Computed values

molecular H$_{2}$ at an interstitial site in a-InGaZnO$_{4}$ was studied in HISS (remark: a learned potential made the glass; not checked against measurements), where its site-to-site standard deviation of the lowest activation energy for a single H$_{2}$ hop (sites beside voids, charge 0) equals 0.38 eV.